Computed values

Q: What does HSE12s give for BaTa2S6 [P-31m]?
A: The elastic constant C13 is 27.23 GPa, the elastic constant C33 is 36.65 GPa, the elastic constant C44 is 12.22 GPa, the νH is 0.354, the longitudinal wave velocity of the polycrystalline aggregate is 3.534 km/s and the transverse wave speed cT in a polycrystalline solid is 1.681 km/s.

Q: What does PBEsol give for Ca3S2Se [P-3m1] (-3.6% biaxial strain parallel to (10-10))?
A: The strain energy is 24.24 meV atom⁻¹ and the half-trace of the in-plane stress tensor (compression negative) is -4.740 GPa.

Task: estimate the r2SCAN result for MgCu2SnSe4 [I-4] (+3% [110]/[001] shear strain) (remark: without LO-TO splitting).
Answer: top zone-centre optical mode 285 1/cm

Task: estimate the BEEF-vdW result for BeMgSi2As4 [I-42m] (with the lattice vectors of BeMgGe2As4).
Answer: calculated bandgap energy 0.16 eV

Task: estimate the B1WC result for Ba4P2O [Cmce] (+1% biaxial strain in the (001) plane).
Answer: calculated bandgap energy 1.67 eV

Task: estimate the optPBE-vdW result for VMo [P4/nmm].
Answer: D(E) averaged from about 0.2 eV below to about 0.2 eV above EF 0.758 states/eV per atom and average Fermi velocity 5.533 10⁵ m/s

Task: estimate the r2SCAN result for CdSb2 [Pna2_1].
Answer: harmonic average of the effective mass of holes over crystal directions 0.377 m_e, shear modulus (VRH average) 16.68 GPa, VRH-averaged elastic modulus E 43.63 GPa, νH 0.308 and longitudinal wave velocity of the polycrystalline aggregate 3.313 km/s

Q: What does AM05 give for CrGe4 [Im-3m]?
A: The net magnetization is 0.31 μ_B/atom.